First-principles data

L12 TaCo3 (Pm-3m), double counting: fixed, kelvin: 600; PBEsol+DMFT at 600 K with a fixed double counting; minimum of the magnetic-ion character at the VBM and at the CBM (DMFT, 0 if gapless or if the gap is set by a wide band): 0.0 %
NaLi2YSb2 (P63/mmc); HSE; computed minimum direct band gap: 1.02 eV; computed SOC-corrected band gap: 0.42 eV; mass density: 4.09 g/cc; energy above the convex hull of competing phases: 68 meV per atom
CoF6Mn2 (P-31m, #162); PBE0; electronic band gap at the PBE0 level: 5.16 eV
α-PbO2-type F2Mn; r2SCAN+rVV10; maximum local magnetic moment: 4.18 μ_B; saturation magnetization: 0.00 T; energy change from FM to the most stable non-FM ordering: -33 meV per magnetic atom; vs observed: F2Mn (rutile, P42/mnm): ordered moment 5 μB (for Mn)
B3Os3W4 (P63mc, #186), nonmagnetic calculation; r²SCAN; mass density: 18.15 g/cc; cohesive energy (E_coh): 7.63 eV/atom; DOS at EF: 0.43 per eV per atom
Br5CeI2Pr2 (I4/mmm, #139); r2SCAN+U (remark: 4f moments left out); magnetic moment: 0.0 Bohr magnetons per atom
CdTe2Zn (R3m, #160); HSE; computed minimum direct band gap: 1.61 eV
HfS3Se2 (Cmcm, #63); r2SCAN+rVV10; mass density: 5.19 g/cc; cohesive energy (E_coh): 4.26 eV/atom; DOS at EF: 0.055 per eV per atom